Calculated properties

Crystal & Symmetry & System & Functional & Remark & Result \\
\hline
Hf1 Si4 Ti1 & C2/m, monoclinic & - & HSE06 & - & DOS within ~0.2 eV of E_F 0.344 states/eV per atom \\
Zn5S3Te2 & I-4m2 & - & r²SCAN & doubtful & m_h* (harmonic average over directions) 0.346 m0 \\
MgScZr2C & P4/mmm & - & PBEsol & - & volume 19 Å3/atom \\
BaZnOTe & P63mc & - & MACE-MPA-0+D3(BJ) (machine-learned potential) & - & G_H 22.85 GPa; isotropic Young's modulus in the Voigt–Reuss–Hill (VRH) scheme 59.36 GPa; elastic modulus C11 84.59 GPa; elastic modulus C12 43.02 GPa; elastic modulus C13 30.70 GPa; elastic modulus C33 69.47 GPa \\
ZrRuRhGa & F-43m & +2.25% shear strain between [110] and [001] & PBEsol & - & DOS within ~0.2 eV of E_F 0.099 states/eV per atom; total energy per atom referenced to zero strain 2.277 meV/atom; shear stress σ_s 2.151 GPa \\
AgCr2BiF8 & I422 & - & HSE06 & - & min. optical phonon freq. at Γ (imag. as negative) 65.28 cm^-1 \\
Nb1 S4 W2 & C2/m, monoclinic & - & HSE06 & - & volume 16 Å3/atom \\
Ta3In & P4/mmm & +2.4% biaxial strain in the (100) plane, other dimensions held & HISS+SOC & - & DOS within ~0.2 eV of E_F 0.505 states/eV per atom; mean magnitude of the group velocity on the Fermi surface 3.908 10⁵ m/s; total energy per atom referenced to zero strain 24.68 meV/atom; average in-plane stress (σ_xx + σ_yy)/2 (tensile > 0) 8.283 GPa \\